compound; symmetry; case; theory; remark; k_stretch(S–Ge) for the 3 nearest Ge atoms [eV/Å²]; bond-stretching force constant k between S and its 4th closest Ge atom [eV/Å²]
diamond-cubic germanium; Fd-3m, #227; substitutional S impurity, q = +1, spin S = 1/2; GGA-PBEsol; "from a small supercell, whose images affect the defect strongly; the host's gap nearly or wholly closes in this functional; sensitive to a small gap between the defect's levels"; 1.4; 1.8